Calculated properties

Nb2Cu (I4/mcm)
functional: v2-sregTM
mean density of states in a window of roughly ±0.2 eV centred on E_F: 0.889 states/eV per atom

Ru5AuGa6 (Immm), (001) surface plane, thickness t = 19.1 Å
functional: r2SCAN+rVV10+SOC
mean density of states in a window of roughly ±0.2 eV centred on E_F: 0.502 states/eV per atom

La2AgCu (Pmn21), (100) surface, 9.4 Å film
functional: r2SCAN+SOC
mean density of states in a window of roughly ±0.2 eV centred on E_F: 1.019 states/eV per atom

Ge2Si2C (Imm2)
functional: PBEsol
mean density of states in a window of roughly ±0.2 eV centred on E_F: 0.127 states/eV per atom
arithmetic mean of the Voigt and Reuss shear moduli: 64.16 GPa
E_Hill: 160.1 GPa
Poisson's ratio (Voigt–Reuss–Hill average): 0.248
empirical Vickers hardness estimate: 9.688 GPa
speed of sound (longitudinal, polycrystalline): 6.744 km s⁻¹

ScVAu4 (P4/mmm)
functional: r2SCAN
mean density of states in a window of roughly ±0.2 eV centred on E_F: 0.448 states/eV per atom
spin polarisation of the electronic states near the Fermi level: 32.02 %
maximum local spin moment: 2.167 μ_B

GaSn2Sb (I-42d), (110) surface plane, thickness t = 11.2 Å
functional: vdW-DF-cx
mean density of states in a window of roughly ±0.2 eV centred on E_F: 0.176 states/eV per atom

Rh3Pt (P6_3/mmc)
functional: WC
mean density of states in a window of roughly ±0.2 eV centred on E_F: 1.884 states/eV per atom

W2GeSi3 (Immm), (010) surface, 11.9 Å film
functional: r2SCAN
mean density of states in a window of roughly ±0.2 eV centred on E_F: 0.401 states/eV per atom

ScAuAgGa, (110) film, about 9 Å thick, with Zn for the outermost Ag
functional: LDA
mean density of states in a window of roughly ±0.2 eV centred on E_F: 0.509 states/eV per atom

LaNiAu2 (Cmcm), (001) surface, 15.0 Å film
functional: PBEsol
mean density of states in a window of roughly ±0.2 eV centred on E_F: 0.474 states/eV per atom

La2Fe3 (P-3m1), (10-10) surface plane, thickness t = 7.0 Å
functional: HISS
mean density of states in a window of roughly ±0.2 eV centred on E_F: 0.427 states/eV per atom
spin polarisation of the electronic states near the Fermi level: -0.20 %
maximum local spin moment: 2.815 μ_B

PdNb2Te6 (C2/m), 2D slab, 2-layer stack
functional: r2SCAN+D3(BJ)-ATM
mean density of states in a window of roughly ±0.2 eV centred on E_F: 0.274 states/eV per atom